- a free-standing (101) film of 6 cation layers cut from rutile (P42/mnm) TiO2, 2×1 cell, with 5 H2O taken up on each face per 50 Å² cell: LDA on r2SCAN+rVV10 geometries (remark: not checked against measurements; these methods wrongly put other TiO2 phases below rutile) total energy minus the energies of bulk rutile (P42/mnm) and isolated H2O at 0 K -274.1 meV per cation